Simulation summary

Sr3NiO4 in Pm-3m, on the lattice of Sr3PbO4 by LC-ωPBE → calculated band gap 7.1 eV
Hf3VCo4 in P4/mmm, #123, +2% biaxial strain in the (001) plane, other dimensions held by HISS → calculated band gap 0.0 eV
Sn2PtS3Se3 in P3m1, +1% uniaxial strain along [1-100], other dimensions held by rev-vdW-DF2 → calculated band gap 0.0 eV
Pd20AgAu3 in I4/mmm, #139, +2.4% uniaxial strain along [110], other dimensions held by HSE06 hybrid DFT → calculated band gap 0.0 eV
HfCrIr6 in P4/mmm, #123 by DFT-LDA → calculated band gap 0.0 eV
NbTa5Mo6 in Immm, #71 by HSE12s → calculated band gap 0.0 eV
ZrTiS4 in P2/m, #10, -1.5% biaxial strain in the (100) plane by r2SCAN+D3(BJ) → calculated band gap 0.4 eV
Ge2Si3 in Imma, #74 by HSE06 hybrid DFT → calculated band gap 1.0 eV
Fr3KBr4 in Cmmm, #65, +3% uniaxial strain along [010], other dimensions held by HSE06 hybrid DFT → calculated band gap 4.9 eV
Fe2Sb3 in R-3c, #167, -1.5% biaxial strain in the (0001) plane by HSE06 hybrid DFT → calculated band gap 0.0 eV
Sn2SiSSe5 in P3m1 by CAM-B3LYP → calculated band gap 3.5 eV
CaGa2GeO6 in R-3, #148 by MN12-SX → calculated band gap 5.3 eV
CaRhS3 in Cmcm by HSE06 hybrid DFT → calculated band gap 0.0 eV
HfZr2Pd4Ge2Si2 in Immm, #71 by HSEsol → calculated band gap 0.0 eV
AuCuO2 in R-3m, #166 by HISS+SOC → calculated band gap 0.0 eV
Na2InGaTe4 in Pmm2, #25 by PBE0 → calculated band gap 1.9 eV
SrCaO2 in P-3m1, #164, P-3m1 order with 12% unlike pairs by M06-2X → calculated band gap 7.1 eV
SrHfTeO6 in P312, #149 by PBE0 → calculated band gap 5.5 eV
Fe2Pt3Pd2 in C2/m, spins 120° spiral by DFT-LDA → calculated band gap 0.0 eV
delafossite AgInO2 in R-3m, #166, -2% biaxial strain in the (11-20) plane by DFT (PBEsol) → calculated band gap 0.3 eV; vs measured: unstrained AgInO2 (R-3m): band gap 2.0 eV
Y2MnZrS6 in R3, #146, +1.6% biaxial strain in the (10-10) plane, other dimensions held by PBEsol+DMFT → calculated band gap 2.0 eV
Ba2FeTaO6 in P4/mmm, #123, P4/mmm order with 67% unlike pairs by mBEEF (remark: not the ground state) → calculated band gap 0.4 eV
Y2Ga2Ge2N in I4/mmm, #139, at 7.5 GPa by LAK → calculated band gap 0.0 eV
Pt2Pd3Ni3 in Pmmm, #47 by HISS (remark: doubtful: the cell isn't fully relaxed) → calculated band gap 0.0 eV
Ba3RuFe2Se9 in P-3m1, #164 by DFT (PBEsol) → calculated band gap 0.0 eV
Al2GeS in I-42d, at 4 GPa by EV93 → calculated band gap 1.4 eV
Ru2Pd3Pt3 in C222, #21 by r2SCAN meta-GGA → calculated band gap 0.0 eV
Sc5Ag4Li in P4/mmm, #123 by HSEsol → calculated band gap 0.0 eV
Cs2Cu2HfSe4 in P2, C222 order with 100% unlike pairs by DFT-LDA → calculated band gap 1.7 eV
ZrSe in P-62m, #189 by HSE06 hybrid DFT → calculated band gap 0.0 eV
Pb4CdS2Se3 in R3m by HSE06 hybrid DFT → calculated band gap 0.9 eV
N-Nb2O5, +2% biaxial strain in the (001) plane by r2SCAN+SOC → calculated band gap 2.1 eV; vs measured: unstrained Nb2O5 (amorphous): band gap 3.4 eV